1. 1T-PtSe2 in P-3m1, +3% biaxial strain in the (0001) plane, other dimensions held: PBE+D3(BJ) density of states within about 0.2 eV of the Fermi level 0.255 states/eV per atom, energy relative to the unstrained cell 26.24 meV/atom, mean in-plane stress, positive in tension 6.639 GPa